zinc-blende InP, In-site vacancy next to O substituting for P, charge -1, spin 1/2, about Cs symmetry, nucleus: P with 4 In at 2.56 to 2.58 Å, 4.06 Å from the atom with the most spin, mean of 2 alike | HSE (remark: the isotropic part lacks core polarization) | smallest-magnitude principal value of the ³¹P hyperfine tensor 16.6 MHz | middle principal phosphorus-31 HFC value by magnitude 17.3 MHz | ³¹P HFC A_zz (principal value of largest magnitude) 62.8 MHz
4H-SiC, P substituting for Si next to Mg substituting for Si, 4H polytype, charge +1, spin 1, on the quasi-cubic site of Si and the quasi-cubic site of Si, about C1 symmetry, nucleus: P with 4 C at 1.75 to 1.83 Å, part of the defect, 3.79 Å from the atom with the most spin | HSE (remark: the isotropic part lacks core polarization) | smallest-magnitude principal value of the ³¹P hyperfine tensor -2.93 MHz | middle principal phosphorus-31 HFC value by magnitude -4.09 MHz | ³¹P HFC A_zz (principal value of largest magnitude) -4.24 MHz
cubic GaP, Ga-site vacancy next to Te substituting for P, charge -1, spin 1/2, about Cs symmetry, nucleus: P with 3 Ga at 2.35 Å, with the most spin | HSE (remark: the isotropic part lacks core polarization) | smallest-magnitude principal value of the ³¹P hyperfine tensor 180 MHz | middle principal phosphorus-31 HFC value by magnitude 180 MHz | ³¹P HFC A_zz (principal value of largest magnitude) 833 MHz